Calculated properties

Crystal & Space group & Theory & Fermi-level density of states [per eV per atom] \\
\hline
Mg-In-Ga compound Mg3In4Ga & I4/mmm & r2SCAN meta-GGA & 0.40 \\
Ni-Ag-Sn compound NiAgSn6 & R-3 & r2SCAN meta-GGA & 0.41 \\
Ni-Ru-Al compound NiRu2Al3 & P4/mmm & r2SCAN meta-GGA & 0.51 \\
strontium aluminum antimonide (Sr3Al2Sb4) & C2/m & r²SCAN+rVV10 & 0.064 \\
yttrium scandium gold silicide (YScAu2Si2) & P3m1 & r2SCAN meta-GGA & 0.22 \\
BiP2O7 & P2_1 & r2SCAN meta-GGA & 0.28 \\
Ag2Zn6Ga3 & P-1 & r2SCAN meta-GGA & 0.24 \\
Ta4BSe5 & C2/m & r2SCAN meta-GGA & 0.21 \\
scandium niobium carbide (Sc2NbC2) & C2/c & r2SCAN meta-GGA & 0.35 \\
copper nickel sulfide (CuNi3S8) & R-3 & r2SCAN meta-GGA & 0.18 \\
Sc-Mn-Zn compound Sc2MnZn3 & P6_3/mmc & r2SCAN meta-GGA & 0.67 \\
vanadium manganese gallium carbide (V2Mn4Ga3C3) & C2/c & r2SCAN meta-GGA & 0.46 \\